Simulation summary

zirconium nitride (#225), Ar interstitial defect, most stable site, Ar takes a site of N and pushes that atom out, Ar next to 4 N and 6 Zr, host N displaced off the lattice sites
functional: r2SCAN meta-GGA
minimum Ar-N distance: 2.33 Å
minimum Ar-Zr distance: 2.40 Å
off-centre distance of argon from the closest ideal nitrogen site (vacated): 0.56 Å

unsupported (010) nanosheet comprising 6 cationic layers of antipolar Pbca-Hf0.5Zr0.5O2, indices based on a 10.0 × 5.2 × 5.1 Å unit cell, alternating Hf/Zr layers, 2 NH substituted for O per 51 Å² on each side
functional: r2SCAN+rVV10
remark: not checked against measurements; sensitive to the arrangement of H
average bond length d_avg of O coordinated to 3 metal atoms at the surface with higher E_vac: 2.09 Å
average Bader charge of O bonded to 3 cations at the surface with the higher vacuum level: -1.32 e
average bond length d_avg of O coordinated to 4 metal atoms at the surface with higher E_vac: 2.26 Å
average Bader charge of O bonded to 4 cations at the surface with the higher vacuum level: -1.38 e

entrance-channel complex of the gas-phase ReCl5 + SiH2Cl2 → ReHCl4 + SiHCl3 exchange reaction, triplet multiplicity
functional: ωB97M-V//ωB97X-D3(BJ)
remark: not checked against measurements; strong spin-orbit coupling is left out
relative enthalpy ΔH at 298 K (isolated reactants taken as zero): -10.0 kJ mol⁻¹

clean RuAl(110) surface, ordered monolayer of the thiol C12H26S (R-SH → RS* + ½ H2, R = dodecyl)
functional: r2SCAN+rVV10 on rev-vdW-DF2 geometries
remark: this kind of calculation missed its lab check; r2SCAN+rVV10's magnetism here may be an artefact
surface density that minimises the energy per adsorbed molecule (3.19, 3.99 and 5.32 compared): 3.99 molecules/nm²

hydroxylated alpha-phase Al2O3 (1-102) carrying terminal OH at 4.1 nm⁻² and bridging OH at 4.1 nm⁻², ordered monolayer of the aminosilane C14H16F17NSi (O-H* + R-SiMe2(NMe2) → O-SiMe2R* + HNMe2, R = 1H,1H,2H,2H-perfluorodecyl), 2-molecule cell, 2.74 molecules/nm²
functional: rev-vdW-DF2
remark: this kind of calculation missed its lab check; such changes were mostly too negative
change in work function after coating, taken as the vacuum-level step with band bending neglected: 0.99 eV

free-standing (101)-oriented anatase TiO2 film (I41/amd, 6 cation layers thick), (2×1) surface supercell, unpassivated, 1 Al_Ti + 1 F_O per 39 Å², dopants in the top cation layer
functional: PBEsol on r2SCAN+rVV10 geometries
remark: the same calculation in r2SCAN+rVV10 missed its lab check
ΔE_seg vs. mid-slab site (< 0 if segregation is favored): -0.184 eV per Al

amorphous indium gallium zinc oxide with an atomic ratio of In:Ga:Zn = 10:1:1, O atom (bonded to 3 In and 1 Zn; 3.30 Å from the defect) at interstitial H (charge +1; as a hydroxyl; nearest metals Zn at 2.5 Å, In at 2.8 Å, In at 2.9 Å, In at 3.0 Å and In at 3.0 Å)
functional: HSE06 on r2SCAN geometries
remark: such values missed their lab check; a learned potential made the glass; the structure isn't a minimum in HSE06; includes a lasting rearrangement of the glass
¹⁷O NMR quadrupolar coupling parameter C_Q: 2.04 MHz

gaseous Sc(CH3O)Cp2
functional: ωB97X-D3(BJ)
dipole moment: 0.74 D

iridium (#225), cleavage along a (100) plane decorated with H interstitials, Γ_H = 13.54 nm⁻² (1 per primitive 2D cell), cell charge q = 0, cleaved between atomic planes spaced by 1.92 Å
functional: PBEsol on rescaled r2SCAN geometries
remark: not checked against measurements
relaxed work of separation W_sep (both surfaces combined): 2.62 J m-2

amorphous indium gallium zinc oxide with an atomic ratio of In:Ga:Zn = 5:1:3, metal atom (of those within 4 Å) whose 1s level changes most at an O vacancy (charge +2)
functional: r2SCAN ΔSCF
remark: not checked against measurements; a learned potential made the glass; without the cell's charged background, about 0.2 eV higher per unit of positive charge; some sites aren't minima in HSE06; some sites include a lasting rearrangement of the glass
ΔEB(In 3d) relative to the In average in the defect-free film (mean of 13 sites where the atom is In): 0.34 eV
lower end of the range of In 3d binding-energy shifts ΔEb at 13 In sites (zero at the In mean of the film without defects): -0.07 eV
In 3d chemical shift with respect to the average In 3d binding energy in the defect-free film, highest of 13 sites where that atom is indium: 1.05 eV

6-layer MoS2 with AbA BcB CaC AbA CaC BcB stacking, sites labeled bottom to top, uppercase for anions and lowercase for cations
functional: r2SCAN+rVV10
remark: not checked against measurements
layer 5 character of the conduction-band minimum (bottom layer = 1): 0.00 %
layer 6 character of the conduction-band minimum (bottom layer = 1): 0.00 %

anatase polymorph of TiO2 doped substitutionally with 1 Pb (for Ti) and interstitially with 2 H per 16 formula units, lowest-energy config. found, stress = 0, SG C2, ideal anatase axes, a ≤ b, single domain, const. strain, T = 0 K
functional: DFT (PBEsol)
remark: the same calculation in r2SCAN+rVV10 missed its lab check
smallest principal static dielectric constant εs,min: 29.7
middle eigenvalue of the static dielectric tensor: 45.1
largest principal static dielectric constant: 47.9